First-principles data

1. amorphous phase of In-Ga-Zn-O with 2:1:3 cation stoichiometry, In atom (bonded to 5 O; 3.59 Å from the defect) at an O vacancy with one H 2.6 Å away (charge -1; as H on metal; the missing O was bonded to 3 In and 1 Zn; the metals nearest to the vacant site are In at 1.8 Å, Zn at 2.3 Å, In at 2.3 Å, In at 2.6 Å and Zn at 2.8 Å): HSE06 on r2SCAN geometries (remark: such values missed their lab check, which had only other elements; a learned potential made the glass; it may ionize in a larger cell; metals trap two of the electrons, and in HSE06 such forms are almost never as stable as charge +1) quadrupole coupling C_Q of ¹¹⁵In 236 MHz
2. nitrogen substituting for oxygen in amorphous indium gallium zinc oxide (In:Ga:Zn = 1:1:4), where the host O had bonds of 1.83 Å to Ga, 1.98 Å to Zn and 2.05 Å to In: r2SCAN meta-GGA (remark: a learned potential made the glass; not checked against measurements, and a related check on crystals missed; one site in one model; includes a lasting rearrangement of the glass) transition level above valence band (+1/-1) 1.01 eV
3. bare GaN(10-10), recoil ejection of N from the surface, kick along the outward normal to the N atom, which has 3 N-Ga bonds to the surface and is outermost, 0.99 nm² cell at 0 K, one trajectory after a recoil of 8.135 eV: r2SCAN molecular dynamics greatest force pulling the N back 5.65 eV/Å, rise of the N at the greatest force 1.07 Å, angle of its flight from the normal (as the N comes clear) 51 degrees, kinetic energy of its lateral motion (as the N comes clear) 0.57 eV, kinetic energy of the slab (as the N comes clear) 0.40 eV, largest displacement in the slab (as the N comes clear) 0.69 Å
4. the reaction Ru(CH2CHCHCH2)(PhEt)* → Ru(CH2CHCHCH2)* + PhEt* on Ru(10-15) precovered with 5.9 CO per nm², 1.69 nm² cell, PhEt: ethylbenzene: rev-vdW-DF2 (remark: this method missed its lab check on clean surfaces' barriers; any barrier to entering the layer is left out; the saddle is mainly another motion than the bond's breaking) energy of the transition state relative to the gas-phase reactant -3.95 eV